Computed values

With HSE06 hybrid DFT, we obtain for TiMoWO9 in P4mm a N(E) within ~0.4 eV of E_F of 0.148 states/eV per atom, a spin polarisation in the vicinity of the Fermi level of -92.91 % and a largest local spin magnetic moment μ_spin of 0.678 Bohr magnetons.
With optB88-vdW, we obtain for Mg2Rh2Si in P4/mbm a N(E) within ~0.4 eV of E_F of 0.402 states/eV per atom.
Calculations on Bi substituting for S in V2CS2 in R-3m (1 in 14) with rVV10 yield a N(E) within ~0.4 eV of E_F of 0.443 states/eV per atom.
With HISS, we obtain for PdIr9W2 in P4/mmm a N(E) within ~0.4 eV of E_F of 0.396 states/eV per atom.
With LDA+U, we obtain for PtCoO2 in R-3m a N(E) within ~0.4 eV of E_F of 0.200 states/eV per atom.
Calculations on Zn substituting for Al (site 1 of 3) in CuAl5 in P4/mmm (1 in 20) with r2SCAN meta-GGA yield a N(E) within ~0.4 eV of E_F of 0.318 states/eV per atom.
Calculations on the point defect Al_i (q = 0) in AlIn2 in Fddd (36 atoms per supercell) with DFT-LDA yield a N(E) within ~0.4 eV of E_F of 0.430 states/eV per atom.
Calculations on the point defect Sn_Si in Zn3CuSc3Si2 in P31m (1-in-6 replacement) with DFT (PBEsol) yield a N(E) within ~0.4 eV of E_F of 0.326 states/eV per atom.
Calculations on 1T-VS2 with r2SCAN+D3(BJ) yield a N(E) within ~0.4 eV of E_F of 0.520 states/eV per atom, a spin polarisation in the vicinity of the Fermi level of 68.82 % and a largest local spin magnetic moment μ_spin of 1.142 Bohr magnetons.
Calculations on Ga5InSr3Ba2 in P-6m2 with HSE06 hybrid DFT yield a N(E) within ~0.4 eV of E_F of 0.489 states/eV per atom.
With DFT (PBEsol), we obtain for V2Nb2C3 in C2/m a N(E) within ~0.4 eV of E_F of 0.494 states/eV per atom.
With HSE06 hybrid DFT, we obtain for the point defect Li_Zn in ZnNi4U in F-43m (1-in-4 replacement) a N(E) within ~0.4 eV of E_F of 0.687 states/eV per atom.
With vdW-DF2, we obtain for the point defect Re_Cu in T′-phase CuLa2O4 (1-in-5 replacement) a N(E) within ~0.4 eV of E_F of 0.187 states/eV per atom, a spin polarisation in the vicinity of the Fermi level of 30.85 %, a net magnetic moment of the simulation cell (spin only) of 0.839 Bohr magnetons and a largest local spin magnetic moment μ_spin of 0.534 Bohr magnetons.
With r2SCAN meta-GGA, we obtain for Sn3IrCa in I4mm a N(E) within ~0.4 eV of E_F of 0.393 states/eV per atom.
Calculations on the point defect Ti_Zr (next to 10 Ge) in GaZr4Ge7 in C2 (1-in-16 replacement) with r2SCAN meta-GGA yield a N(E) within ~0.4 eV of E_F of 0.230 states/eV per atom.
Calculations on TiZrI5Br in Cm with rev-vdW-DF2 yield a N(E) within ~0.4 eV of E_F of 0.531 states/eV per atom, a spin polarisation in the vicinity of the Fermi level of 48.13 % and an energy of mixing ΔE_mix (reference states: Zr2I5Br and Ti2I5Br, both in space group Amm2) of -6.696 meV per atom.